Calculated properties

| formula | system | method | remark | mean optical permittivity |
|---|---|---|---|---|
| Ce-substituted HfO2 with the tetragonal P42/nmc structure and an Ce cation fraction of 12.5% | in-plane cell vectors of the polar phase's (111) plane scaled by -2% biaxial strain, own orientation of lowest energy, one special quasi-random Hf28Ce4O64 cell | DFT (LDA) | not checked against measurements; the tetragonal cell is distorted, and is tetragonal only on average | 5.51 |
| Eu-doped monoclinic Hf0.5Zr0.5O2 (P21/c) with Eu on 18.8% of cation sites and charge-compensating vacancies on 4.69% of O sites | cell and ions relaxed to zero stress, single Hf13Zr13Eu6O61 SQS cell | DFT-PBEsol | not checked against measurements | 4.93 |
| oxygen-deficient, yttrium-doped ZrO2 in the tetragonal P42/nmc structure (compensating vacancies on 3.12% of O sites, dopants on 12.5% of cation sites and filling one by one the adjacent cation layers stacked along b of the polar cell) | σ = 0, Zr28Y4O62 supercell | r2SCAN+rVV10 | the tetragonal cell is distorted, and is tetragonal only on average | 4.93 |
| ZrO2 in the tetragonal P42/nmc structure with Sm replacing 6.25% of the cations, charge-balanced by vacancies on 1.56% of the O sites | cell and ions relaxed to zero stress, single Zr30Sm2O63 SQS cell | DFT (r2SCAN) | not checked against measurements | 5.03 |
| Sc,F-codoped monoclinic HfO2 (P21/c) with Sc on 6.25% of cation sites and F on 3.12% of anion sites | cell and ions relaxed to zero stress, single Hf30Sc2O62F2 SQS cell | DFT (r2SCAN) | not checked against measurements | 4.48 |
| polar Pca2₁ phase of Hf0.5Zr0.5O2 with 12.5 cat.% La and 6.25 cat.% W | cell and ions relaxed to zero stress, single Hf13Zr13La4W2O64 SQS cell | DFT-PBEsol | not checked against measurements | 5.39 |
| Hf0.75Zr0.25O2 in the tetragonal P42/nmc structure with Sr replacing 3.12% of the cations, charge-balanced by vacancies on 1.56% of the O sites | cell and ions relaxed to zero stress, single Hf23Zr8SrO63 SQS cell | hybrid DFT (HSE06) | not checked against measurements; the tetragonal cell is distorted, and is tetragonal only on average | 4.47 |
| tetragonal (P42/nmc) ZrO2 with Gd on 6.25% of the cation sites and compensating vacancies on 1.56% of the O sites | clamped to the polar phase's (001) plane at +3% biaxial strain, in its own lowest orientation, one quasi-random Zr30Gd2O63 cell | DFT (LDA) | not checked against measurements; the tetragonal cell is distorted, and is tetragonal only on average | 5.25 |
| polar orthorhombic ZrO2 whose cation sites are 6.25% Gd and 3.12% Si, with 1.56% of the O sites vacant to compensate | cell and ions relaxed to zero stress, single Zr29Gd2SiO63 SQS cell | r2SCAN+rVV10 | not checked against measurements | 4.92 |
| polar orthorhombic Hf0.5Zr0.5O2 whose cation sites are 12.5% La and 6.25% Ge, with 3.12% of the O sites vacant to compensate | cell and ions relaxed to zero stress, single Hf13Zr13La4Ge2O62 SQS cell | DFT (LDA) | not checked against measurements; the polar phase is strongly distorted | 5.17 |
| Hf0.5Zr0.5O2 in the tetragonal P42/nmc structure with Ba replacing 6.25% of the cations, charge-balanced by vacancies on 3.12% of the O sites | in-plane cell vectors of the polar phase's (111) plane scaled by +2% biaxial strain, own orientation of lowest energy, one special quasi-random Hf15Zr15Ba2O62 cell | DFT-PBEsol | not checked against measurements; the tetragonal cell is distorted, and is tetragonal only on average | 5.22 |
| tetragonal (P42/nmc) Hf0.5Zr0.5O2 co-doped with Y on 6.25% and Ti on 3.12% of the cation sites, with compensating vacancies on 1.56% of the O sites | cell and ions relaxed to zero stress, single Zr15Hf14Y2TiO63 SQS cell | DFT-PBEsol | not checked against measurements | 5.35 |
| ZrO2 in the tetragonal P42/nmc structure with Mg replacing 3.12% of the cations, charge-balanced by vacancies on 1.56% of the O sites | cell and ions relaxed to zero stress, single Zr31MgO63 SQS cell | DFT (LDA) | not checked against measurements | 5.51 |
| Hf0.5Zr0.5O2 in the tetragonal P42/nmc structure with Ni replacing 9.38% of the cations, charge-balanced by vacancies on 4.69% of the O sites | cell and ions relaxed to zero stress, single Zr15Hf14Ni3O61 SQS cell | hybrid DFT (HSE06) | not checked against measurements; the tetragonal cell is distorted, and is tetragonal only on average | 4.50 |
| Hf0.5Zr0.5O2 with the tetragonal P42/nmc structure | in-plane cell vectors of the polar phase's (011) plane scaled by -2% biaxial strain, own orientation of lowest energy, one special quasi-random Hf16Zr16O64 cell | DFT (r2SCAN) | not checked against measurements; the tetragonal cell is distorted, and is tetragonal only on average | 4.87 |
| polar orthorhombic ZrO2 whose cation sites are 12.5% La and 6.25% Ce, with 3.12% of the O sites vacant to compensate | cell and ions relaxed to zero stress, single Zr26La4Ce2O62 SQS cell | r2SCAN+rVV10 | not checked against measurements; the polar phase is strongly distorted | 5.08 |
| tetragonal P42/nmc phase of HfO2 with Sn on 3.12% of the cation sublattice and charge-uncompensated vacancies on 3.12% of the O sublattice | cell and ions relaxed to zero stress, single Hf31SnO62 SQS cell | r2SCAN+rVV10 | not checked against measurements; the cell is held, and may deform if free | 5.02 |
| polar orthorhombic HfO2 whose cation sites are 6.25% Gd and 3.12% Si, with 1.56% of the O sites vacant to compensate | cell and ions relaxed to zero stress, single Hf29Gd2SiO63 SQS cell | r2SCAN+rVV10 | not checked against measurements | 4.63 |
| monoclinic (P21/c) HfO2 with Zr on 75% of the cation sites | stress-free, one quasi-random Zr24Hf8O64 cell | DFT (LDA) | not checked against measurements | 5.22 |
| P21/c ZrO2 with 3.12% of the cations replaced by In and 3.12% by Ta | cell and ions relaxed to zero stress, single Zr30InTaO64 SQS cell | DFT-PBEsol | not checked against measurements | 5.32 |
| P21/c HfO2 with 9.38% of the cations replaced by Sc and 9.38% by P | cell and ions relaxed to zero stress, single Hf26Sc3P3O64 SQS cell | DFT-PBEsol | not checked against measurements | 4.77 |
| Hf0.5Zr0.5O2 in the tetragonal P42/nmc structure with Mg replacing 6.25% of the cations, charge-balanced by vacancies on 3.12% of the O sites | in-plane cell vectors of the polar phase's (111) plane scaled by 0% biaxial strain, own orientation of lowest energy, one special quasi-random Hf15Zr15Mg2O62 cell | DFT-PBEsol | not checked against measurements; the tetragonal cell is distorted, and is tetragonal only on average | 5.20 |
| Hf0.5Zr0.5O2 in the tetragonal P42/nmc structure with Mn replacing 6.25% of the cations, charge-balanced by vacancies on 3.12% of the O sites | cell and ions relaxed to zero stress, single Hf15Zr15Mn2O62 SQS cell | DFT (LDA) | not checked against measurements | 5.43 |
| Al-doped monoclinic Hf0.75Zr0.25O2 (P21/c) with Al on 12.5% of cation sites and charge-compensating vacancies on 3.12% of O sites | cell and ions relaxed to zero stress, single Hf21Zr7Al4O62 SQS cell | r2SCAN+rVV10 | not checked against measurements | 4.42 |